DFT results

Compound, Symmetry, System, Functional, Remark, Result
Cu on W's site in free-standing monolayer 2H-WS2, -, -, r2SCAN+rVV10, such values missed their lab check, ε(-/2-) − Ev 2.32 eV; Ec − ε(-/2-) -0.34 eV; (-1/-2) charge transition level relative to the vacuum level -3.64 eV
quartz (SiO₂), P3₂21, sodium at the silicon position (Na_{Si}), r2SCAN with HSE06 band edges + a polaron self-interaction correction, an unsure finite-size correction; a charge may not be stable; the host's gap may be too narrow; the carriers probably lie mostly on the host's atoms, ε(2-/3-) − Ev 5.57 eV; Ec − ε(2-/3-) 2.23 eV